Computed values

## Pd5Au6 (space group C2/m)
optPBE-vdW results
near-Fermi-level density of states (DOS, window half-width ≈ 0.4 eV): 0.795 states/eV per atom

## Cd4Hg2Se3Te3 (space group Pm), neutral v_Hg center (site 2 of 2), 24-atom supercell, elemental reference states
HSE06 results
remark: doubtful: it includes the strain energy of another functional's geometry
ΔEf: 2.62 eV

## Cd5S3SeTe (space group Imm2)
PBEsol results
V/N: 27.1 Å³ per atom

## Zn5S4Se (space group I-4)
SevenNet-0+D3(BJ) (machine-learned potential) results
elastic stiffness constant C44: 39.81 GPa
ω_max(Γ) of the simulation cell: 292.5 cm^-1
ν_VRH: 0.329
longitudinal sound velocity vl (polycrystalline): 5.040 km s⁻¹
S-wave velocity of the polycrystalline material: 2.545 km s⁻¹
θD from elastic constants: 312.5 K